First-principles data

With r²SCAN, we obtain for Zn [R-3m] an average QTAIM charge of Zn of 0.00 e.
With r2SCAN+U shifted to the HSE06 gap, we obtain for Cu2NiGeO4 [P2/m] a RI (λ = 589 nm, ⊥ ab plane) of 2.15, a refractive index along the b axis at 589 nm of 2.45 and a refractive index at 589 nm for light polarized along a of 2.47.
With r2SCAN+U shifted to the HSE06 gap, we obtain for Co3Fe4(PO4)6 [P-1] a n∞ of 1.86, a high-frequency dielectric constant of 3.46, an index of refraction at 589 nm of 1.92, a zero-frequency electronic birefringence Δn(0) of 0.048, a double refraction for 589 nm light of 0.057 and an Abbe number (νd) of 16.
With r²SCAN, we obtain for Ba3SrPd [Pm-3m] a heat of formation of -0.26 eV atom⁻¹.
Calculations on BaSr3Ca8 [Cm] with r²SCAN yield a number of electrons outside the atoms per formula unit of 0.36.
Calculations on indium arsenate [I41/a] with r²SCAN yield a conduction-band effective mass parallel to the ab plane of 0.23 mₑ and an effective mass of electrons along the crystallographic c axis of 0.25 mₑ.
With r2SCAN+rVV10, we obtain for CsNaAsCl6 [P312] a distance to the convex hull of 105 meV per atom, an E_coh per atom of 2.80 eV atom⁻¹ and a density ρ of 2.49 g/cm3.
With r²SCAN, we obtain for Rh2InGa [P4/mmm] a 4d-projected local density of states at the Fermi level per eV per rhodium atom of 0.40, a 5s-projected local density of states at the Fermi level per eV per indium atom of 0.019, a 5p-projected local density of states at the Fermi level per eV per indium atom of 0.17, a 4s-projected local density of states at the Fermi level per eV per gallium atom of 0.026 and a 4p-projected local density of states at the Fermi level per eV per gallium atom of 0.12.
With r²SCAN, we obtain for Pd3CuAl4 [R3] a reflection dip wavelength λ_dip of 570 nm and a dip reflectivity R_dip of 44 %.
With r²SCAN, we obtain for Ba5TiN4F2 [Amm2] a distance to the convex hull of 83 meV per atom, an E_coh per atom of 4.74 eV atom⁻¹ and a density ρ of 5.44 g/cm3.
Calculations on In3Ga2F9 [R-3c] with r²SCAN yield a 4p orbital population per Ga atom (occupied states) of 0.6, an occupied Ga 4p band center relative to the valence band maximum of -5.29 eV, a 2p orbital population per F atom (occupied states) of 5.6 and an occupied F 2p band center relative to the valence band maximum of -4.02 eV.
With r²SCAN, we obtain for Rb5VO4F2 [Amm2] a V/N of 21.5 A^3/atom.
Calculations on TbAl2Ge2 [P-3m1] with r²SCAN yield a 5d orbital population per Tb atom (occupied states) of 2.2, a mean energy of the filled terbium 5d states measured from the Fermi level of -3.11 eV, a 3p orbital population per Al atom (occupied states) of 1.8, a mean energy of the filled aluminum 3p states measured from the Fermi level of -5.21 eV, a 4s orbital population per Ge atom (occupied states) of 1.2 and a mean energy of the filled germanium 4s states measured from the Fermi level of -9.65 eV.
With r2SCAN+rVV10, we obtain for Ag2HgSnSe2S2 [C2] a 4d orbital population per Ag atom (occupied states) of 9.8, an occupied Ag 4d band center relative to the valence band maximum of -3.30 eV, a 5d orbital population per Hg atom (occupied states) of 10, an occupied Hg 5d band center relative to the valence band maximum of -6.82 eV, a 5s orbital population per Sn atom (occupied states) of 1.2 and an occupied Sn 5s band center relative to the valence band maximum of -8.65 eV.
With HSE06, we obtain for CuMn2(AsO4)2 [P-1] a max abs(m) in Mn atomic spheres of 4.16 Bohr magnetons and a max abs(m) in Cu atomic spheres of 0.74 Bohr magnetons.
Calculations on YRhH6 [R-3m] with r²SCAN yield a mh (∥ ab) of 0.34 mₑ and a mh* (∥ c) of 0.24 mₑ.
With r2SCAN+rVV10, we obtain for TlPaBr6 [R-3] a 4p orbital population per Br atom (occupied states) of 5.2 and an occupied Br 4p band center relative to the valence band maximum of -1.56 eV.
With r²SCAN, we obtain for SrAg2Ga2 [I4/mmm] a maximum ρλ over the transport axes of 15.5 ×10⁻¹⁶ Ω m².
With r2SCAN+rVV10, we obtain for RbKPbS2 [C2/m] a zz component of the Rb electric-field-gradient tensor in its principal axis system of -6.64 ×10²¹ V/m², a (Vxx − Vyy)/Vzz at the Rb site of 0.18, a magnitude of CQ(Rb) of 21.4 MHz, a highest NQR transition frequency for Rb of 10.8 MHz, a zz component of the K electric-field-gradient tensor in its principal axis system of -1.24 ×10²¹ V/m² and a (Vxx − Vyy)/Vzz at the K site of 0.20.
With r²SCAN, we obtain for Ca2MgPt2Al3 [Cm] a heat of formation of -0.86 eV atom⁻¹.
Calculations on CaMgSi2O6 [C2/c] with r²SCAN yield an electron DOS mass mde of 0.49 mₑ, an effective density of states at the conduction band edge at 300 K of 8.5e+18 per cm³, a gap to the next-higher conduction band of 2.30 eV, a hole effective mass mh* of 6.7 mₑ, a mdh* of 9.1 mₑ and an effective density of states for holes at T = 300 K of 6.9e+20 per cm³.
Calculations on SrCa3Rh8 [R3m] with r²SCAN yield a mean Bader basin volume V_Bader of Sr of 16.3 Å³, a mean Bader basin volume V_Bader of Ca of 12.7 Å³ and a mean Bader basin volume V_Bader of Rh of 20.1 Å³.
With r²SCAN, we obtain for MgCuSn [P63mc] a CIE 1976 lightness of 75, a CIELAB a* of 1, a b* of -11 and a C* value in CIELAB color space of 11.
With r2SCAN+rVV10, we obtain for CsLiNpTe3 [Cmcm] a modulus of the Np atomic spin moment with SO coupling of 3.13 Bohr magnetons.